First-principles data

Compound & Symmetry & Theory & DOS(E$_F$) [per eV per atom] \\
\hline
orthorhombic Ba-Ag-Zn compound Ba$_3$Ag$_2$Zn$_2$ & Immm & r²SCAN & 0.82 \\
Ca3NiIn3Sn2 & P-62m & r²SCAN & 0.27 \\
orthorhombic Zr-Cu compound ZrCu$_3$ & Pmmn & r²SCAN & 0.57 \\
orthorhombic lanthanum nickel silicide La$_3$Ni$_3$Si$_2$ & Pnma & r²SCAN & 0.60 \\
cubic magnesium nickel rhodium germanide MgNiRhGe & F-43m & r²SCAN & 0.74 \\
tetragonal Hf-Ti-Cu-Au compound HfTiCuAu & P4mm & r²SCAN & 0.54 \\
La10C4I15 & P-1 & r2SCAN+rVV10 & 0.19 \\
triclinic Sc-Hf-Zr compound Sc$_3$Hf$_4$Zr$_2$ & P-1 & r²SCAN & 0.80 \\
orthorhombic Sr-La-Ag-Au compound SrLaAgAu & Amm2 & r²SCAN & 0.74 \\
orthorhombic Tb-Rh-Ga compound Tb$_3$Rh$_3$Ga$_8$ & Immm & r²SCAN & 0.51 \\
trigonal Rh-Ir compound Rh$_7$Ir$_2$ & P-31m & r²SCAN & 1.09 \\
monoclinic C2 N1 Se3 Zr6 & C2/m & r²SCAN & 0.56 \\
hexagonal Zr-Co-Sn compound Zr$_6$CoSn$_2$ & P-62m & r²SCAN & 0.91 \\
antiperovskite MgNi$_3$C & - & r²SCAN & 0.96 \\
tetragonal Hf-Co-Ru compound Hf$_3$Co$_2$Ru & P4/mmm & r²SCAN & 0.36 \\
cubic cobalt nickel silicide CoNi$_3$Si$_8$ & Pm-3m & r²SCAN & 0.14 \\